According to PBE+D3(BJ), MoAsI [R3m, rhombohedral] (uniaxial strain ∥ [11̄00]: +1%) has a density of states N(E) averaged over approximately E_F ± 0.2 eV of 0.241 states/eV per atom, an average Fermi velocity of 3.503 10⁵ m/s, a total energy per atom referenced to zero strain of 0.808 meV per atom and a uniaxial stress (tension positive) of 1.290 GPa.
At the MACE-MPA-0 (machine-learned potential) level, PtIrMoW [Pmm2, orthorhombic] shows an isotropic shear modulus μ (Hill approximation) of 152.1 GPa, an E_Hill of 394.7 GPa, a Poisson's ratio (Hill) of 0.298, a longitudinal wave speed c_L in a polycrystal of 5.368 km/s, a polycrystalline transverse sound velocity of 2.880 km/s and a Debye temperature from elastic constants of 387.3 K.
According to PBEsol, AlGa₂In₃P₆ [Cm, monoclinic] (uniaxial strain ∥ [100]: +1%) has a volume of 22.9 A^3/atom.
According to vdW-DF-cx, Nb₃Hf₃C₄ [P3m1, trigonal] (P = 12 GPa) has a density of states N(E) averaged over approximately E_F ± 0.2 eV of 0.543 states/eV per atom.
According to HSE06, SnCdNa₂Se₄ [C2/m, monoclinic] (-2.25% equibiaxial strain in (010)) has a theoretical energy gap of 1.02 eV.
According to HSE06@PBE, orthorhombic ZnSiN2 [Pna21] (+1.5% uniaxial strain along [010]) has a theoretical minimum vertical band gap of 4.871 eV.
At the rVV10 level, FeBr3 [R-3] (+2.4% biaxial strain in the (0001) plane, other dimensions held) shows a ⟨d_NN⟩ of 2.576 Å, a shortest Fe–neighbor distance in the first coordination shell of 2.575 Å and a longest center-to-vertex distance in the Fe coordination polyhedron of 2.586 Å.
At the vdW-DF-C09 level, ordered WS₁.₅Se₀.₅ [Cm, monoclinic] (uniaxial strain ∥ [010]: -0.5%) shows a theoretical energy gap of 0.87 eV.
According to PBEsol, ZrNbGe2 [Immm] has a density of states N(E) averaged over approximately E_F ± 0.4 eV of 0.470 states/eV per atom.
According to PBEsol, Ca3Zn4P4 [Immm] (on the lattice of Ca3Zn4As4) has a theoretical energy gap of 0.00 eV.
At the SevenNet-0 (machine-learned potential) level, Ag2VNbO6 [Fm-3m] shows an isotropic shear modulus μ (Hill approximation) of 54.67 GPa, an E_Hill of 149.0 GPa, an elastic constant C11 of 287.8 GPa, an elastic constant C12 of 127.8 GPa, an elastic constant C44 of 42.21 GPa and a Poisson's ratio (Hill) of 0.363.
At the revTPSS level, ordered Cd₀.₂Hg₀.₄Zn₀.₄S [Imm2, orthorhombic] shows a volume of 23.3 A^3/atom.
According to PET-OMat-S (machine-learned potential), NiSi2 [Fm-3m] has a lowest zone-centre optic mode frequency (negative when imaginary) of 292.4 cm^-1.
At the AM05 level, ordered Hg₀.₇₅Zn₀.₂₅Se₀.₅Te₀.₂₅S₀.₂₅ [Pm, monoclinic] (-2% equibiaxial strain in (001)) shows a volume of 27.7 A^3/atom.
At the PBEsol level, a sheet of VSeTe (on the lattice of MoSeTe) (remark: doubtful: the smearing may have much effect on the result) shows a maximum site-projected spin moment of 0.754 μ_B.
According to PBE, ordered Hf₀.₅Zr₀.₅O₂ [P4̄m2, tetragonal] has a B_0 of 171 GPa.